DFT results

[r2SCAN+D3(BJ)-ATM] barium indate [C2/m, monoclinic], (001) facet, 11.9-Å-thick slab: specific surface energy = 1.17 J/m²